Computed values

r²SCAN+rVV10 predicts that AgInSiSe4 [I-4, No. 82] (at 300 K) has a frequency below which phonons contribute 50% of κL in 100 nm grains of 32 cm^-1 and a frequency below which phonons contribute 90% of κL in 100 nm grains of 65 cm^-1.

r²SCAN+rVV10 predicts that Mn2VSe6 [C2/m, No. 12] (at 600 K) has a frequency below which phonons contribute 50% of κL in 100 nm grains of 49 cm^-1 and a frequency below which phonons contribute 90% of κL in 100 nm grains of 99 cm^-1.

r2SCAN predicts that MgSb2O6 [P4_2/mnm, No. 136] (at 600 K) has a frequency below which phonons contribute 50% of κL in 100 nm grains of 113 cm^-1 and a frequency below which phonons contribute 90% of κL in 100 nm grains of 294 cm^-1.

r2SCAN predicts that Na2Tm2B2TeO10 [P2_1/c, No. 14] (at 300 K) has a frequency below which phonons contribute 50% of κL in 100 nm grains of 66 cm^-1 and a frequency below which phonons contribute 90% of κL in 100 nm grains of 185 cm^-1.